Calculated properties

Formula & System & Method & Remark & Bond distance R_O–O [angstrom] & Harmonic frequency of the defect's highest localized mode with the host clamped [cm-1] & Bader charge averaged over those O atoms [e] \\
\hline
O interstitial in an amorphous In-Zn mixed oxide (In:Zn = 5:1 by moles of metal) & charge 0, as a peroxide ion, with O bonded to Zn at 2.02 Å, Zn at 2.04 Å, In at 2.26 Å, and O bonded to In at 2.14 Å, In at 2.15 Å & r2SCAN meta-GGA & a learned potential made the glass & 1.474 & 898 & -0.70 \\